Simulation summary

| compound | symmetry | case | functional | HSE06-BTE ⟨κ_l⟩ at 500 K [W/(m K)] | smallest principal value of the HSE06 BTE lattice thermal conductivity tensor at 500 K [W/(m K)] | ratio of κ_L along the most conductive direction to that along the least conductive at 500 K (Boltzmann transport, HSE06) | average phonon broadening relative to mode frequency at 500 K from the BTE with the HSE06 hybrid functional [%] | κ_C/(κ_P + κ_C) at 500 K (phonon BTE, HSE06) [%] |
|---|---|---|---|---|---|---|---|---|
| 15R-ZnS | R3m | temperature: 500 | Boltzmann equation in the hybrid HSE06 | 15.23 | 15.04 | 1.02 | 3.45 | 1.58 |